{"compound": "La9Al3N2", "space_group": "P-3m1", "system": "Ga substituting for Al (site 2 of 2), 1 in 6", "method": "r2SCAN", "a-axis length [Å]": 7.176, "unit-cell edge length c [Å]": 8.810, "⟨dNN⟩ (dopant site, 12-fold coordination) [Å]": 3.591, "change in average atomic volume [%]": -0.419}
{"compound": "MgRh3In2", "space_group": "P-3m1", "system": "(11-20) facet, film 8.9 angstroms in thickness", "method": "PET-OMat-S (machine-learned potential)", "E_surf [J/m2]": 1.36}
{"compound": "LiVN2", "space_group": "I-42d", "system": "vanadium-site titanium, substituted fraction x = 1/10", "method": "r2SCAN", "a-axis length [Å]": 4.641, "unit-cell edge length c [Å]": 8.444, "⟨dNN⟩ (dopant site, 4-fold coordination) [Å]": 1.904, "change in average atomic volume [%]": 1.126}
{"compound": "strontium selenite", "space_group": "Pnma", "system": "(100) facet, film 18.7 angstroms in thickness", "method": "LDA", "VBM depth below vacuum [eV]": 5.87}
{"compound": "Cs2H2SSe", "space_group": "P-1", "method": "PBEsol", "average volume per atom [Å3/atom]": 30.9}
{"compound": "Hf5S3Se5Te2", "space_group": "P3m1", "system": "selenium-site iodine (site 2 of 5), substituted fraction x = 1/15", "method": "HSE03", "DOS within ~0.4 eV of EF [states/eV per atom]": 0.195}
{"compound": "V3Al", "space_group": "Cmmm", "method": "HSE06", "remark": "doubtful: it includes the strain energy of another functional's geometry", "formation energy from the elements [eV atom⁻¹]": -0.14}
{"compound": "ScTaFe4", "space_group": "F-43m", "system": "neutral scandium vacancy, supercell size: 24 atoms, reference: pure elements", "method": "PBEsol", "defect formation enthalpy ΔHf [eV]": 3.31}